DFT results

InGa2As3 in Imm2, (100) surface, 4.1 Å film; LDA; ionization potential (IP) 5.36 eV
orthorhombic HfTa2Si6 in C222, no. 21; GGA-PBEsol; average volume per atom 14.8 Å³/atom
Sc5N4P in R-3m, C substituting for N (site 1 of 2), 1 in 16; GGA-PBE (remark: doubtful); energy of substitution 2.57 eV
trigonal LiGaS2(10-10) slab in P-3m1, no. 164, 9.2 Å thick layer; HSE06@PBE; electron affinity 4.39 eV